compound  symmetry  case  theory  remark  result
GaAs:Be (N_Be = 10^18.33 cm⁻³, T_growth = 500 °C, anion share = 0.5)  -  -  HSE (33% exact exchange) defect energies in mass action  an upper limit  log₁₀(compensating charge density/cm⁻³) 12
Rb2SnCl6  Fm-3m  -  r2SCAN+rVV10  -  maximum eigenvalue of the hole effective-mass tensor 2.01 mₑ; VB1–VB2 splitting at the VBM 0.00 eV; closest approach in energy of the next band to the lowest conduction band in the vicinity of the CBM 3.54 eV; minimum splitting between the top two valence bands near the VBM 0.00 eV
CAN-type SiO2 at 385 K and 4 bar  -  -  PBE-D3(BJ)  -  E − E_quartz 10.4 kJ/mol per T
Ag₂PrGe₂  I4/mmm  (112) surface  r2SCAN  -  surface energy per unit area 1.01 J/m²
Si, doped with 10^18.65 cm⁻³ B and 10^19.1 cm⁻³ Sn, grown at 1150 °C  -  -  HSE (25% exact exchange in Si, 33% in Ge) defect energies in mass action  -  log10 of the hole concentration in cm⁻³ 18.65; common logarithm of the solubility per cubic centimeter 19.59; chemical potential excess over saturation -0.342 eV
PbSbF₉  R3̄  -  optB86b-vdW  -  ΔHf -2.07 eV atom⁻¹
Ru₂WZrP₂  P2₁/m  -  r2SCAN  the magnetic order is undecided  net magnetic moment μ 0.06 Bohr magnetons per atom
SrBaSb  I4/mmm  -  r2SCAN+rVV10  -  mass density 4.77 g/cc; formation energy with respect to competing phases -10 meV/atom; cohesive energy per atom 3.44 eV atom⁻¹; Fermi-level density of states 0.24 per eV per atom
GaAs, doped with 10^19.12 cm⁻³ Zn, grown at 1000 °C with anion share 0.45  -  -  Ours   (r2SCAN)  -  log10 of the hole concentration in cm⁻³ 19.12; log₁₀(compensating charge density/cm⁻³) 13.48; common logarithm of the solubility per cubic centimeter 20.74; chemical potential excess over saturation -0.927 eV
AuNiSb₂  P3̄m1  -  r2SCAN  -  mass density 10.18 g/cc; formation energy with respect to competing phases 12 meV/atom; cohesive energy per atom 3.43 eV atom⁻¹; Fermi-level density of states 0.40 per eV per atom
MoZrLi₂O₆  R3  -  r2SCAN+rVV10  -  atomic volume 10.6 Å³ per atom
BiSbBr₄Cl₂  C2  -  r2SCAN  -  electronic contribution to the dielectric constant from r2SCAN 4.47